Q: What does PBEsol + Boltzmann transport give for tetragonal BMo (remark: the same calculation in r2SCAN missed its lab check)?
A: The phonon-limited electron mean free path at 295 K along the a axis, calculated as ρλ divided by the phonon-limited resistivity is 7.75 nm, the λc at 295 K, electron mean free path from (ρλ)_c/ρph,c is 8.66 nm, the current-weighted electron MFP along a at 295 K is 8.38 nm and the c-axis electron mean free path at 295 K (current-weighted average) is 9.12 nm.

Task: estimate the r2SCAN with spin–orbit coupling + Boltzmann transport result for Au3Hf in Pmmn (cell chosen so that a < b) (remark: the same calculation in r2SCAN missed its lab check).
Answer: phonon-limited electron mean free path at 295 K along the a axis, calculated as ρλ divided by the phonon-limited resistivity 7.01 nm, EMFP at 295 K, ∥ b (ρλ product / phonon-limited resistivity) 5.95 nm, λc at 295 K, electron mean free path from (ρλ)_c/ρph,c 6.10 nm, current-weighted electron MFP along a at 295 K 7.50 nm, λe along b (current-weighted, T = 295 K) 6.61 nm and c-axis electron mean free path at 295 K (current-weighted average) 6.54 nm